| Formula | System | Method | Remark | per-bond log10 TST rate (rate in s⁻¹) for 1 M etchant at T = 80 °C |
|---|---|---|---|---|
| the aqueous oxidation of the Si-Si bond of SiH2(OH)-SiH(SiH3)2 (a cluster model of silicon) by peracetic acid | 3 further explicit waters, etchant at 1 mol/L, multistep oxidation | PBE0-D3(BJ)/SMD//B3LYP-D4 | this method missed its lab check; the change with temperature is unreliable | 0.6 |